{"compound": "reaction Co(acac)2* → Co(acac)* + acac* on Si-terminated CoSi2(111) precovered with 2.7 N(CH3)2 per nm²", "system": "1.49 nm² cell, acac: acetylacetonate", "method": "harmonic transition-state theory on RPBE//rev-vdW-DF2", "remark": "may be too fast, as any rise to the separated fragments isn't counted; the reactant is unbound in this method, so this means little", "log10 of the forward rate constant in s⁻¹ (200 °C)": 13.0, "log10 of the forward rate constant in s⁻¹ (300 °C)": 13.1, "log10 of the forward rate constant in s⁻¹ (400 °C)": 13.1}
{"compound": "surface reaction cyclo[C(CO)CHCHCHCH](ads) → cyclo[CCHCHCHCH](ads) + CO(ads) on Rh(100)", "method": "harmonic transition-state theory on optB88-vdW//rev-vdW-DF2", "remark": "the same calculation in rev-vdW-DF2 missed its lab check on barriers", "log10 of the forward rate constant in s⁻¹ (200 °C)": 5.5, "log10 of the forward rate constant in s⁻¹ (300 °C)": 6.9, "log10 of the forward rate constant in s⁻¹ (400 °C)": 7.9, "log10 of the backward rate constant in s⁻¹ (300 °C, per site at unit coverages)": 4.6, "log10 of the reaction probability per collision from the gas (300 °C)": 0.0}
{"compound": "CH3CH2I* → CH2CH2I* + H* on Cp-precovered Mo(110) (2.3 Cp/nm²)", "system": "slab cell with a surface area of 1.75 nm²", "method": "harmonic transition-state theory on rev-vdW-DF2", "remark": "this method missed its lab check on clean surfaces' barriers; the saddle is mainly another motion than the bond's breaking; further bonds break past the saddle", "log10 of the forward rate constant in s⁻¹ (200 °C)": 11.9, "log10 of the forward rate constant in s⁻¹ (300 °C)": 12.0, "log10 of the forward rate constant in s⁻¹ (400 °C)": 12.1}
{"compound": "reaction Al(CH3CH(CH2)CH3)(EtCp)* → Al(EtCp)* + CH3CH(CH2)CH3* on Al-terminated NiAl(100)", "method": "harmonic transition-state theory on r²SCAN+rVV10//rev-vdW-DF2", "remark": "the same calculation in rev-vdW-DF2 missed its lab check on barriers; an adsorbate's ring lies on the surface, and has nearly left its metal", "log10 of the forward rate constant in s⁻¹ (200 °C)": 7.3, "log10 of the forward rate constant in s⁻¹ (300 °C)": 8.2, "log10 of the forward rate constant in s⁻¹ (400 °C)": 8.8, "log10 of the backward rate constant in s⁻¹ (300 °C, per site at unit coverages)": 4.9}
{"compound": "elementary step SiH2I2* → SiHI2* + H* on the Ni/Si-terminated NiSi(111) surface precovered by 1.3 iPr-amd nm⁻²", "system": "1.54 nm² cell, iPr-amd: N,N'-diisopropylacetamidinate", "method": "harmonic transition-state theory on r²SCAN+rVV10//rev-vdW-DF2", "remark": "the same calculation in rev-vdW-DF2 missed its lab check on clean surfaces' barriers; an adsorbed state may be short-lived", "log10 of the forward rate constant in s⁻¹ (200 °C)": 13.0, "log10 of the forward rate constant in s⁻¹ (300 °C)": 13.1, "log10 of the forward rate constant in s⁻¹ (400 °C)": 13.1}
{"compound": "reaction Ru(EtCp)(dmpd)* → Ru(EtCp)* + dmpd* on Ru(0001) precovered with 7.5 CO per nm²", "system": "1.59 nm² cell, dmpd: 2,4-dimethylpentadienyl", "method": "harmonic transition-state theory on rev-vdW-DF2", "remark": "this method missed its lab check on clean surfaces' barriers; the barrier may be too high, as the path starts above the reactants' lowest state; DFT didn't follow the whole path; may be too fast, as any rise to the separated fragments isn't counted", "log10 of the forward rate constant in s⁻¹ (200 °C)": -4.7, "log10 of the forward rate constant in s⁻¹ (300 °C)": -1.8, "log10 of the forward rate constant in s⁻¹ (400 °C)": 0.3}
{"compound": "reaction Zr(CH3O)(MeCp)2(CH3)* + H* → Zr(CH3O)(MeCp)2* + CH4* on Si-terminated ZrSi2(021) (axes c < a < b)", "method": "harmonic transition-state theory on optB88-vdW//rev-vdW-DF2", "remark": "the same calculation in rev-vdW-DF2 missed its lab check on barriers; the saddle is only one stage's, and another may be higher; DFT didn't follow the whole path", "log10 of the forward rate constant in s⁻¹ (200 °C, per site at unit coverages)": -3.1, "log10 of the forward rate constant in s⁻¹ (300 °C, per site at unit coverages)": -0.1, "log10 of the forward rate constant in s⁻¹ (400 °C, per site at unit coverages)": 2.0, "log10 of the backward rate constant in s⁻¹ (300 °C, per site at unit coverages)": -5.0}
{"compound": "reaction Cu(hfac)* + H* → Cu* + Hhfac* on Al/Cu-terminated η2-CuAl(001) (axes b < c < a)", "system": "Hhfac: hexafluoroacetylacetone (enol), hfac: hexafluoroacetylacetonate", "method": "harmonic transition-state theory on optB88-vdW//rev-vdW-DF2", "remark": "the same calculation in rev-vdW-DF2 missed its lab check on barriers; the saddle is only one stage's, and another may be higher; DFT didn't follow the whole path", "log10 of the forward rate constant in s⁻¹ (200 °C, per site at unit coverages)": -4.0, "log10 of the forward rate constant in s⁻¹ (300 °C, per site at unit coverages)": -1.0, "log10 of the forward rate constant in s⁻¹ (400 °C, per site at unit coverages)": 1.1, "log10 of the backward rate constant in s⁻¹ (300 °C, per site at unit coverages)": 4.9}
{"compound": "reaction Al(N(CH3)2)2(Me-amd)* → Al(N(CH3)2)2* + Me-amd* on Al/Cu-terminated θ-CuAl2(101)", "system": "Me-amd: N,N'-dimethylacetamidinate", "method": "harmonic transition-state theory on r²SCAN+rVV10//rev-vdW-DF2", "remark": "the same calculation in rev-vdW-DF2 missed its lab check on barriers; the surface itself rearranges", "log10 of the forward rate constant in s⁻¹ (200 °C)": 8.0, "log10 of the forward rate constant in s⁻¹ (300 °C)": 9.2, "log10 of the forward rate constant in s⁻¹ (400 °C)": 10.0, "log10 of the backward rate constant in s⁻¹ (300 °C, per site at unit coverages)": 9.4, "log10 of the reaction probability per collision from the gas (300 °C)": 0.0}
{"compound": "the reaction cyclo[CH(O)CH2CH2CHCHCH2CH2CH]* → cod* + O* on Ir(100)", "system": "cod: 1,5-cyclooctadiene", "method": "harmonic transition-state theory on rev-vdW-DF2", "remark": "this method missed its lab check on barriers", "log10 of the forward rate constant in s⁻¹ (200 °C)": 5.9, "log10 of the forward rate constant in s⁻¹ (300 °C)": 7.2, "log10 of the forward rate constant in s⁻¹ (400 °C)": 8.2, "log10 of the backward rate constant in s⁻¹ (300 °C, per site at unit coverages)": 1.8}
{"compound": "reaction Zr(Cp)* → Zr(cyclo[CCHCHCHCH])* + H* on Al-terminated D023-ZrAl3(110)", "method": "harmonic transition-state theory on optB88-vdW//rev-vdW-DF2", "remark": "the same calculation in rev-vdW-DF2 missed its lab check on barriers", "log10 of the forward rate constant in s⁻¹ (200 °C)": -5.4, "log10 of the forward rate constant in s⁻¹ (300 °C)": -2.3, "log10 of the forward rate constant in s⁻¹ (400 °C)": -0.1, "log10 of the backward rate constant in s⁻¹ (300 °C, per site at unit coverages)": 2.4}
{"compound": "reaction Al(C2H5)(EtCp)* → Al(EtCp)* + C2H5* on Al-terminated Ni2Al3(10-11)", "method": "harmonic transition-state theory on r²SCAN+rVV10//rev-vdW-DF2", "remark": "the same calculation in rev-vdW-DF2 missed its lab check on barriers; an adsorbate's ring lies on the surface, and has nearly left its metal; the barrier may be too low, as DFT didn't follow the whole path; the barrier may be far too high, as the path may not begin at the reactant's lowest pose", "log10 of the forward rate constant in s⁻¹ (200 °C)": 6.8, "log10 of the forward rate constant in s⁻¹ (300 °C)": 8.0, "log10 of the forward rate constant in s⁻¹ (400 °C)": 8.8}
{"compound": "elementary step SiI2N(CH3)2* → SiIN(CH3)2* + I* on the Si-terminated (210) surface of HfSi (cell with b < c < a)", "method": "harmonic transition-state theory on rev-vdW-DF2", "remark": "this method missed its lab check on barriers; no saddle, as the path falls straight to the products", "log10 of the forward rate constant in s⁻¹ (200 °C)": 11.5, "log10 of the forward rate constant in s⁻¹ (300 °C)": 11.7, "log10 of the forward rate constant in s⁻¹ (400 °C)": 11.8, "log10 of the backward rate constant in s⁻¹ (300 °C, per site at unit coverages)": 9.1}
{"compound": "reaction NiCp(NO)* → Ni(NO)* + (Cp)* on Ni-terminated δ-Ni2Si(100) (axes b < a < c) precovered with 13.4 Si per nm²", "system": "slab cell with a surface area of 1.05 nm²", "method": "harmonic transition-state theory on r²SCAN+rVV10//rev-vdW-DF2", "remark": "the same calculation in rev-vdW-DF2 missed its lab check on clean surfaces' barriers; an adsorbed state may be short-lived; the barrier may be too high, as the path starts above the reactants' lowest state; the surface itself rearranges; DFT didn't follow the whole path; may be too fast, as any rise to the separated fragments isn't counted", "log10 of the forward rate constant in s⁻¹ (200 °C)": -4.5, "log10 of the forward rate constant in s⁻¹ (300 °C)": -1.4, "log10 of the forward rate constant in s⁻¹ (400 °C)": 0.8}
{"compound": "the reaction SiH4* + F* → SiH3* + HF* on Si/Ti-terminated Ti5Si3(0001)", "method": "harmonic transition-state theory on rev-vdW-DF2", "remark": "this method missed its lab check on barriers; the program warned about an electronic state; a lower path, on which other bonds change too, may exist; a much lower path may exist", "log10 of the forward rate constant in s⁻¹ (200 °C, per site at unit coverages)": -18.1, "log10 of the forward rate constant in s⁻¹ (300 °C, per site at unit coverages)": -12.5, "log10 of the forward rate constant in s⁻¹ (400 °C, per site at unit coverages)": -8.6, "log10 of the backward rate constant in s⁻¹ (300 °C, per site at unit coverages)": 7.3}
{"compound": "decomposition of chemisorbed or physisorbed CH3CC to surface-bound CH2CC and H on Al/Ru-terminated RuAl(110)", "method": "harmonic transition-state theory on rev-vdW-DF2", "remark": "this method missed its lab check on barriers", "log10 of the forward rate constant in s⁻¹ (200 °C)": 6.3, "log10 of the forward rate constant in s⁻¹ (300 °C)": 7.5, "log10 of the forward rate constant in s⁻¹ (400 °C)": 8.4, "log10 of the backward rate constant in s⁻¹ (300 °C, per site at unit coverages)": 7.5}